DFT results

crystal; symmetry; system; theory; result
C3 Cr2 Ta2; C2/m, No. 12; wavelength: 633, thickness: 10; PBEsol, from the optical spectrum; Drude plasma frequency 3.29 eV
Ni3 Te4; C2/m, No. 12; -; r2SCAN meta-GGA; "crystal density 7.99 g/cm³; signed distance to the hull of all other phases (positive above) 31 meV atom⁻¹; E_coh 3.48 eV atom⁻¹; DOS at the Fermi level 0.54 per eV per atom"